Calculated properties

cubic CuGaPdTi (F4̄3m) / MACE-MPA-0 (machine-learned potential) / formation energy: -0.46 eV/atom
BSi2As (I-42d), +1.5% biaxial strain in the (001) plane / GGA-PBEsol / lowest optical phonon at the zone centre (negative if imaginary): 143.6 cm⁻¹
monoclinic Ga₃SSbSe₄Te (Cm) / r²SCAN / highest zone-centre vibration of the computed cell: 327.1 cm⁻¹
τ-AlMn (P4/mmm) / GGA-PBEsol / lowest optical phonon at the zone centre (negative if imaginary): 298.1 cm⁻¹